Computed values

PBEsol gives Mo2CuAl5 (space group P4/mmm) (remark: doubtful) an electrical resistivity at 300 K of 30 micro-ohm cm. r2SCAN gives Ta3Ru (space group Fm-3m) an electrical resistivity at 300 K of 9 micro-ohm cm. r2SCAN gives MgNi2In (space group P6_3/mmc) an electrical resistivity at 300 K of 12 micro-ohm cm. PBEsol predicts that TiTa2Si6 (space group C222) has an electrical resistivity at 300 K of 13 micro-ohm cm. r2SCAN predicts that TaVW2 (space group P2/m) has an electrical resistivity at 300 K of 10 micro-ohm cm. PBEsol gives TiMo2Ru (space group Immm) an electrical resistivity at 300 K of 10 micro-ohm cm. PBEsol gives Ti2RhAl3 (space group P3m1) an electrical resistivity at 300 K of 45 micro-ohm cm. PBEsol gives Ti2VC3 (space group P-3m1) an electrical resistivity at 300 K of 28 micro-ohm cm. PBEsol predicts that SrIrGe3 (space group I4mm) (in the unit cell of SrNiGe3) has an electrical resistivity at 300 K of 22 micro-ohm cm. r2SCAN gives IrPt3 (space group Pm-3m) an electrical resistivity at 300 K of 9 micro-ohm cm. r2SCAN gives MgTiZnGa (space group Pmmm) an electrical resistivity at 300 K of 14 micro-ohm cm. r2SCAN predicts that NiCuAs (space group F-43m) (remark: doubtful) has an electrical resistivity at 300 K of 24 micro-ohm cm. r2SCAN gives Sc3Zr (space group P4/mmm) an electrical resistivity at 300 K of 73 micro-ohm cm. PBEsol gives MoIr7 (space group Fm-3m) an electrical resistivity at 300 K of 7 micro-ohm cm. Measurements on V2AlC (211 MAX phase, P63/mmc) find a resistivity of 25 μΩ cm (300 K). PBEsol predicts that V2AlC (space group R-3m) has an electrical resistivity at 300 K of 32 micro-ohm cm. r2SCAN predicts that LaScGa2 (space group Fm-3m) has an electrical resistivity at 300 K of 27 micro-ohm cm.